First-principles data

formula; space group; system; theory; theoretical electronic band gap [eV]; observed
trigonal AcScTeO₆; No. 149; +2% uniaxial strain parallel to [0001]; r2SCANh; 4.65; -
trigonal KRhTe₂; No. 164; -; LAK; 0.72; -
trigonal MgZn₃S₂Se₂; No. 156; -; hybrid DFT (HSE06); 2.77; -
monoclinic YO₂; No. 12; lattice parameters set to LaO₂ values; CAM-B3LYP; 8.27; -
AuBiF4; I41/amd; -; r2SCAN+D4; 2.10; -
IrIn6; P4/mmm; +3% biaxial strain in the (110) plane; hybrid DFT (HSE06); 0.00; -
wurtzite AlSb; -; -; hybrid DFT (HSE06); 1.64; AlSb (zincblende, F-43m): band gap = 1.62 eV
monoclinic In₂BaCl₂Br₂; No. 12; -; hybrid DFT (HSE06); 3.11; -
tetragonal Ca₂ClFAt₂; No. 115; -; HSEsol; 3.93; -
monoclinic AlCl₂I; No. 12; -; GW (G₀W₀@PBE); 6.26; -
monoclinic Li₃AgSi₂O₆; No. 4; -; hybrid DFT (HSE06); 3.82; -
orthorhombic AgZrZnSn; No. 47; lattice parameters set to MgZrZnSn values; hybrid DFT (HSE06); 0.00; -
monoclinic Hf₂Zr₂Se₄STe₃; No. 6; -; r2SCAN+D3(BJ); 0.00; -
SrMgGa3; I-4m2; -; hybrid DFT (HSE06); 0.00; -
orthorhombic Sc₂SiO₅; No. 36; -; r2SCAN+rVV10; 4.59; -
triclinic Be₂Zn₃CdSe₄Te₂; No. 1; -; hybrid DFT (HSE06); 2.42; -
2H-WSe₂; -; -1% uniaxial strain parallel to [0001]; HSE06+D3(BJ); 1.43; unstrained WSe2 (layer-type, P63/mmc): band gap = 1.2 eV
tetragonal Hf₃Te₂; No. 139; biaxial ε∥ = +1.5%, (001) plane; HSE06+D3(BJ); 0.00; -
AuIrO2; P63/mmc; -; DFT-LDA; 0.55; -
trigonal Al₃As₂Sb; No. 156; (0001) plane strained biaxially by +2%, remaining dimensions unchanged; hybrid DFT (HSE06); 1.27; -
rhombohedral PbHg₃ZnTe₅; No. 160; lattice parameters set to CdHg₃ZnTe₅ values; hybrid DFT (HSE06); 0.69; -
trigonal Al₂PAs; No. 156; biaxial ε∥ = +1.2%, (0001) plane; hybrid DFT (HSE06); 2.39; -
orthorhombic LaHfNi₂; No. 38; -; PBEsol+DMFT; 0.00; -
rhombohedral GaAlN₂; No. 166; at a pressure of 3 GPa; DFT (r2SCAN); 3.12; -
Ag; Fm-3m; +1.5% biaxial strain in the (111) plane; HSEsol; 0.00; unstrained Ag (Fm-3m): band gap = 0 eV (a metal, no gap)
tetragonal Ag₂CuAsSe₄; No. 82; -; HSEsol; 0.54; -
RhCuAl4; P4/mcc; -; hybrid DFT (HSE06); 0.00; -
orthorhombic InAlPSb; No. 25; lattice parameters set to InGaPSb values; hybrid DFT (HSE06); 0.92; -
stibnite Sb2S3; Pnma; -; HSE12; 2.02; band gap = 1.72 eV (orthorhombic, 298 K, direct)
HfMoSe2Te2; P-3m1; -; optB88-vdW; 0.00; -
MgAuCuSn; F-43m; on the lattice of MgNiCuSn; DFT (PBEsol); 0.00; -
cubic NbNiGe; No. 216; -; DFT (r2SCAN); 0.00; -